Computed values

When LaCo2B2 (I4/mmm) is calculated with DFT (r2SCAN), the average DOS within approximately ±0.2 eV of the Fermi level is 0.413 states/eV per atom. We ran DFT (r2SCAN) on Mn2AlC2 (Cmmm) and found that its average DOS within approximately ±0.2 eV of the Fermi level is 0.606 states/eV per atom, its spin polarization near the Fermi level is -2.57 % and its maximum local spin moment is 2.335 Bohr magnetons. We ran DFT (PBE) on NiCoHfSi2 (I-4m2, No. 119) (under uniaxial strain of -3% in the [001] direction) and found that its average DOS within approximately ±0.2 eV of the Fermi level is 0.611 states/eV per atom, its spin polarization near the Fermi level is -12.25 %, its maximum local spin moment is 0.525 Bohr magnetons, its E_strain is 7.777 meV per atom and its uniaxial normal stress (compression negative) is -5.694 GPa. We ran DFT (PBEsol) on CoFe7 (Im-3m, No. 229) (under biaxial strain of +2.4% in the (001) plane, other dimensions fixed) and found that its average DOS within approximately ±0.2 eV of the Fermi level is 0.776 states/eV per atom, its spin polarization near the Fermi level is 27.16 %, its maximum local spin moment is 2.428 Bohr magnetons and its average in-plane stress (tensile positive) is 10.25 GPa. When AgAsO2 (P4mm, No. 99) is calculated with DFT (LDA) (remark: doubtful), the average DOS within approximately ±0.2 eV of the Fermi level is 0.149 states/eV per atom. We ran DFT (PBE) on Pt2GeSi (Pmma, No. 51) (under biaxial strain of +2% in the (001) plane, other dimensions fixed) and found that its average DOS within approximately ±0.2 eV of the Fermi level is 0.198 states/eV per atom. We ran DFT (r2SCAN) on Ag3Pt (Pm-3m) and found that its average DOS within approximately ±0.2 eV of the Fermi level is 0.258 states/eV per atom and its Fermi-surface average of vF is 9.386 10⁵ m/s. We ran DFT (PBEsol) on NiZr3Si4 (Pm, No. 6) (same cell size and shape as Ti3NiSi4) and found that its average DOS within approximately ±0.2 eV of the Fermi level is 0.423 states/eV per atom. When VLaO3 (R-3c, No. 167) is calculated with DFT (PBEsol), the average DOS within approximately ±0.2 eV of the Fermi level is 0.564 states/eV per atom, the spin polarization near the Fermi level is 94.22 % and the maximum local spin moment is 1.713 Bohr magnetons. In experiments on VLaO3 (phase not stated), the ordered moment is 1.31 μB (for V, 4.2 K). When Ge2InGaTe5 (P3m1) is calculated with rev-vdW-DF2, the average DOS within approximately ±0.2 eV of the Fermi level is 0.340 states/eV per atom. When Hg2SnCdSe4 (Pmmm, No. 47) is calculated with DFT (PBEsol), the average DOS within approximately ±0.2 eV of the Fermi level is 0.220 states/eV per atom. When Pt2MoTa (Pmm2, No. 25) is calculated with DFT (PBEsol), the average DOS within approximately ±0.2 eV of the Fermi level is 0.477 states/eV per atom and the Fermi-surface average of vF is 5.113 10⁵ m/s. When SnCuAg2 (Pmn21, No. 31) ((001) biaxial strain, ε = -3.6%) is calculated with DFT (PBEsol), the average DOS within approximately ±0.2 eV of the Fermi level is 0.257 states/eV per atom, the E_strain is 14.77 meV per atom and the average in-plane stress (tensile positive) is -3.465 GPa. When MoZrK2O6 (P4/mmm, No. 123) (P = 8 GPa) is calculated with DFT (PBEsol), the average DOS within approximately ±0.2 eV of the Fermi level is 0.117 states/eV per atom. We ran DFT (PBE) on TiS2 (P-3m1) (+1% biaxial strain in the (0001) plane) (remark: doubtful) and found that its average DOS within approximately ±0.2 eV of the Fermi level is 0.162 states/eV per atom. We ran WC on YNb3C3 (P-6m2) (+3% biaxial strain in the (0001) plane) and found that its average DOS within approximately ±0.2 eV of the Fermi level is 1.092 states/eV per atom. We ran WC on AlInZr2N4 (Cmmm) and found that its average DOS within approximately ±0.2 eV of the Fermi level is 0.263 states/eV per atom. When NiPdFe2 (P3m1, No. 156) (P = 15 GPa) is calculated with DFT (PBEsol), the average DOS within approximately ±0.2 eV of the Fermi level is 1.562 states/eV per atom, the Fermi-surface average of vF is 2.416 10⁵ m/s and the spin polarization near the Fermi level is 7.19 %. When HgCo3C (Pm-3m, No. 221) is calculated with PW91, the average DOS within approximately ±0.2 eV of the Fermi level is 1.099 states/eV per atom, the spin polarization near the Fermi level is -53.83 % and the maximum local spin moment is 0.456 Bohr magnetons. When Pb2SnSiGe4 (Amm2, No. 38) ((010) biaxial strain, ε = +0.75%) is calculated with DFT (LDA) (remark: doubtful: the average over energy may be far from the value at the Fermi level itself, and can even change the other way), the average DOS within approximately ±0.2 eV of the Fermi level is 0.065 states/eV per atom. We ran rSCAN on a 2D form of WS2 (uniaxial strain εxx = +3%, x ∥ shortest lattice vector) and found that its average DOS within approximately ±0.2 eV of the Fermi level is 0.319 states/eV per atom. We ran DFT (PBEsol) on WSb2 (Pnnm, No. 58) and found that its average DOS within approximately ±0.2 eV of the Fermi level is 0.791 states/eV per atom. When AgRu (Cmmm, No. 65) (P = 3 GPa) is calculated with AM05, the average DOS within approximately ±0.2 eV of the Fermi level is 1.435 states/eV per atom, the Fermi-surface average of vF is 3.479 10⁵ m/s and the maximum local spin moment is 0.000 Bohr magnetons. When NiPdTe4 (P2/m, No. 10) (under biaxial strain of +3% in the (001) plane, other dimensions fixed) is calculated with PBE+D3(BJ), the average DOS within approximately ±0.2 eV of the Fermi level is 0.497 states/eV per atom, the E_strain is 17.86 meV per atom and the average in-plane stress (tensile positive) is 3.825 GPa.